Task: estimate the DFT-r2SCAN result for HfZrGe2Sb2 [P4mm, no. 99].
Answer: ε2 at 3 eV excluding the intraband (Drude) term 20 and ε2 at 5 eV excluding the intraband (Drude) term 15

Task: estimate the DFT-r2SCAN result for TiZn7 [R-3m, no. 166].
Answer: ε2 at 0.5 eV excluding the intraband (Drude) term 40, ε2 at 0.75 eV excluding the intraband (Drude) term 38, ε2 at 1 eV excluding the intraband (Drude) term 38, ε2 at 1.25 eV excluding the intraband (Drude) term 33, ε2 at 1.5 eV excluding the intraband (Drude) term 34 and ε2 at 2 eV excluding the intraband (Drude) term 31

Task: estimate the DFT-r2SCAN result for Ir3Bi2S2 [C2/m].
Answer: ε2 at 0.5 eV excluding the intraband (Drude) term 27, ε2 at 0.75 eV excluding the intraband (Drude) term 18, ε2 at 1 eV excluding the intraband (Drude) term 21, ε2 at 1.25 eV excluding the intraband (Drude) term 23, ε2 at 1.5 eV excluding the intraband (Drude) term 16 and ε2 at 2 eV excluding the intraband (Drude) term 16

Q: What does r²SCAN+rVV10 give for Na2CuSb2 [C2/m, no. 12]?
A: The ε2 at 0.5 eV excluding the intraband (Drude) term is 14, the ε2 at 0.75 eV excluding the intraband (Drude) term is 10, the ε2 at 1 eV excluding the intraband (Drude) term is 6.8, the ε2 at 1.25 eV excluding the intraband (Drude) term is 5.2, the ε2 at 1.5 eV excluding the intraband (Drude) term is 6.6 and the ε2 at 2 eV excluding the intraband (Drude) term is 11.

Q: What does DFT-r2SCAN give for SrIn4Sn [P6/mmm, no. 191]?
A: The ε2 at 3 eV excluding the intraband (Drude) term is 7.9 and the ε2 at 5 eV excluding the intraband (Drude) term is 2.8.

Q: What does DFT-r2SCAN give for Y3Ir2 [P-3m1, no. 164]?
A: The ε2 at 0.5 eV excluding the intraband (Drude) term is 47, the ε2 at 0.75 eV excluding the intraband (Drude) term is 27, the ε2 at 1 eV excluding the intraband (Drude) term is 18, the ε2 at 1.25 eV excluding the intraband (Drude) term is 10, the ε2 at 1.5 eV excluding the intraband (Drude) term is 9.5 and the ε2 at 2 eV excluding the intraband (Drude) term is 20.

Task: estimate the DFT-r2SCAN result for Tb2Tl [Pmmn].
Answer: ε2 at 3 eV excluding the intraband (Drude) term 11 and ε2 at 5 eV excluding the intraband (Drude) term 7.0

Q: What does r²SCAN+rVV10 give for GeTeSe [P21/m]?
A: The ε2 at 0.5 eV excluding the intraband (Drude) term is 27, the ε2 at 0.75 eV excluding the intraband (Drude) term is 30, the ε2 at 1 eV excluding the intraband (Drude) term is 19, the ε2 at 1.25 eV excluding the intraband (Drude) term is 24, the ε2 at 1.5 eV excluding the intraband (Drude) term is 28 and the ε2 at 2 eV excluding the intraband (Drude) term is 20.

Q: What does DFT-r2SCAN give for LiPdH [P4/mmm]?
A: The ε2 at 0.5 eV excluding the intraband (Drude) term is 0.00, the ε2 at 0.75 eV excluding the intraband (Drude) term is 0.00, the ε2 at 1 eV excluding the intraband (Drude) term is 0.00, the ε2 at 1.25 eV excluding the intraband (Drude) term is 0.03, the ε2 at 1.5 eV excluding the intraband (Drude) term is 1.4 and the ε2 at 2 eV excluding the intraband (Drude) term is 5.2.

Q: What does DFT-r2SCAN give for CoPt3 [P-6m2]?
A: The ε2 at 0.5 eV excluding the intraband (Drude) term is 80, the ε2 at 0.75 eV excluding the intraband (Drude) term is 64, the ε2 at 1 eV excluding the intraband (Drude) term is 43, the ε2 at 1.25 eV excluding the intraband (Drude) term is 37, the ε2 at 1.5 eV excluding the intraband (Drude) term is 34 and the ε2 at 2 eV excluding the intraband (Drude) term is 21.

Task: estimate the DFT-r2SCAN result for Ti5Os2 [R-3m].
Answer: ε2 at 3 eV excluding the intraband (Drude) term 26 and ε2 at 5 eV excluding the intraband (Drude) term 14

Q: What does r²SCAN+rVV10 give for GeAs3 [R-3m, no. 166]?
A: The ε2 at 0.5 eV excluding the intraband (Drude) term is 64, the ε2 at 0.75 eV excluding the intraband (Drude) term is 17, the ε2 at 1 eV excluding the intraband (Drude) term is 19, the ε2 at 1.25 eV excluding the intraband (Drude) term is 13, the ε2 at 1.5 eV excluding the intraband (Drude) term is 12 and the ε2 at 2 eV excluding the intraband (Drude) term is 15.

Task: estimate the r²SCAN+rVV10 result for La4SiSe2S [P2/m].
Answer: ε2 at 3 eV excluding the intraband (Drude) term 5.5 and ε2 at 5 eV excluding the intraband (Drude) term 6.9

Q: What does DFT-r2SCAN give for La2PdAu3Si4 [P-4m2]?
A: The ε2 at 0.5 eV excluding the intraband (Drude) term is 49, the ε2 at 0.75 eV excluding the intraband (Drude) term is 28, the ε2 at 1 eV excluding the intraband (Drude) term is 24, the ε2 at 1.25 eV excluding the intraband (Drude) term is 20, the ε2 at 1.5 eV excluding the intraband (Drude) term is 15 and the ε2 at 2 eV excluding the intraband (Drude) term is 19.

Task: estimate the DFT-r2SCAN result for Zr7In3 [C2/m, no. 12].
Answer: ε2 at 3 eV excluding the intraband (Drude) term 14 and ε2 at 5 eV excluding the intraband (Drude) term 7.4

Q: What does DFT-r2SCAN give for LaIrAs2 [Cmcm, no. 63]?
A: The ε2 at 0.5 eV excluding the intraband (Drude) term is 51, the ε2 at 0.75 eV excluding the intraband (Drude) term is 28, the ε2 at 1 eV excluding the intraband (Drude) term is 18, the ε2 at 1.25 eV excluding the intraband (Drude) term is 17, the ε2 at 1.5 eV excluding the intraband (Drude) term is 16 and the ε2 at 2 eV excluding the intraband (Drude) term is 16.

Q: What does DFT-r2SCAN give for Ca4Au2N [I4/mmm, no. 139]?
A: The ε2 at 3 eV excluding the intraband (Drude) term is 3.7 and the ε2 at 5 eV excluding the intraband (Drude) term is 6.2.

Q: What does r²SCAN+rVV10 give for Ta2PtSe4S2 [C2/m]?
A: The ε2 at 0.5 eV excluding the intraband (Drude) term is 3.9, the ε2 at 0.75 eV excluding the intraband (Drude) term is 5.1, the ε2 at 1 eV excluding the intraband (Drude) term is 3.3, the ε2 at 1.25 eV excluding the intraband (Drude) term is 3.2, the ε2 at 1.5 eV excluding the intraband (Drude) term is 3.7 and the ε2 at 2 eV excluding the intraband (Drude) term is 6.5.

Q: What does DFT-r2SCAN give for Hf2NbGe6 [C222, no. 21]?
A: The ε2 at 0.5 eV excluding the intraband (Drude) term is 47, the ε2 at 0.75 eV excluding the intraband (Drude) term is 33, the ε2 at 1 eV excluding the intraband (Drude) term is 31, the ε2 at 1.25 eV excluding the intraband (Drude) term is 29, the ε2 at 1.5 eV excluding the intraband (Drude) term is 31 and the ε2 at 2 eV excluding the intraband (Drude) term is 29.

Q: What does DFT-r2SCAN give for PdPt5Cu6 [P2/m, no. 10]?
A: The ε2 at 3 eV excluding the intraband (Drude) term is 13 and the ε2 at 5 eV excluding the intraband (Drude) term is 4.7.

Task: estimate the DFT-r2SCAN result for BaAg3Al2 [Cmcm, no. 63].
Answer: ε2 at 0.5 eV excluding the intraband (Drude) term 67, ε2 at 0.75 eV excluding the intraband (Drude) term 39, ε2 at 1 eV excluding the intraband (Drude) term 28, ε2 at 1.25 eV excluding the intraband (Drude) term 26, ε2 at 1.5 eV excluding the intraband (Drude) term 22 and ε2 at 2 eV excluding the intraband (Drude) term 14

Q: What does DFT-r2SCAN give for MnNi6Ir [P4/mmm, no. 123]?
A: The ε2 at 0.5 eV excluding the intraband (Drude) term is 57, the ε2 at 0.75 eV excluding the intraband (Drude) term is 43, the ε2 at 1 eV excluding the intraband (Drude) term is 55, the ε2 at 1.25 eV excluding the intraband (Drude) term is 45, the ε2 at 1.5 eV excluding the intraband (Drude) term is 38 and the ε2 at 2 eV excluding the intraband (Drude) term is 26.

Q: What does DFT-r2SCAN give for BaSr2CaNi [P4/mmm, no. 123]?
A: The ε2 at 3 eV excluding the intraband (Drude) term is 4.9 and the ε2 at 5 eV excluding the intraband (Drude) term is 1.6.

Q: What does DFT-r2SCAN give for Y2MgAl3 [P6_3/mmc, no. 194]?
A: The ε2 at 3 eV excluding the intraband (Drude) term is 16 and the ε2 at 5 eV excluding the intraband (Drude) term is 6.1.

Task: estimate the DFT-r2SCAN result for Pd5Cu2Te [I4/mmm, no. 139].
Answer: ε2 at 3 eV excluding the intraband (Drude) term 12 and ε2 at 5 eV excluding the intraband (Drude) term 6.1

Task: estimate the DFT-r2SCAN result for Ni4RuGa5 [P4/mmm].
Answer: ε2 at 0.5 eV excluding the intraband (Drude) term 56, ε2 at 0.75 eV excluding the intraband (Drude) term 43, ε2 at 1 eV excluding the intraband (Drude) term 21, ε2 at 1.25 eV excluding the intraband (Drude) term 14, ε2 at 1.5 eV excluding the intraband (Drude) term 12 and ε2 at 2 eV excluding the intraband (Drude) term 14

Q: What does DFT-r2SCAN give for SrNi4P2 [Cmmm, no. 65]?
A: The ε2 at 0.5 eV excluding the intraband (Drude) term is 51, the ε2 at 0.75 eV excluding the intraband (Drude) term is 29, the ε2 at 1 eV excluding the intraband (Drude) term is 25, the ε2 at 1.25 eV excluding the intraband (Drude) term is 20, the ε2 at 1.5 eV excluding the intraband (Drude) term is 17 and the ε2 at 2 eV excluding the intraband (Drude) term is 13.

Q: What does r²SCAN+rVV10 give for BaAgZnBi2 [I-4m2, no. 119]?
A: The ε2 at 3 eV excluding the intraband (Drude) term is 15 and the ε2 at 5 eV excluding the intraband (Drude) term is 6.2.

Task: estimate the DFT-r2SCAN result for Ta2W5Mo [Pbam, no. 55].
Answer: ε2 at 3 eV excluding the intraband (Drude) term 21 and ε2 at 5 eV excluding the intraband (Drude) term 21

Task: estimate the DFT-r2SCAN result for Hf2NiAu3 [P4mm, no. 99].
Answer: ε2 at 3 eV excluding the intraband (Drude) term 20 and ε2 at 5 eV excluding the intraband (Drude) term 11

Task: estimate the DFT-r2SCAN result for La2Ni3RuGe4 [P-4m2, no. 115].
Answer: ε2 at 3 eV excluding the intraband (Drude) term 11 and ε2 at 5 eV excluding the intraband (Drude) term 8.8

Q: What does DFT-r2SCAN give for CaYAuSi3 [Fmmm, no. 69]?
A: The ε2 at 3 eV excluding the intraband (Drude) term is 13 and the ε2 at 5 eV excluding the intraband (Drude) term is 7.9.